formula	system	functional	remark	result
W2Mo	(001) film, about 14 Å thick, with Nb for the outermost W	PBEsol	-	mean distance to the nearest neighbour 2.706 Å; height between the outermost atoms 12.49 Å; distance from a replaced site to the nearest atom of the rest of the film 2.699 Å
hexagonal ZrRuP(10-10)	16.7 Å thick layer	r2SCAN	doubtful: it includes the strain energy of another functional's geometry	surface energy 2.38 J/m²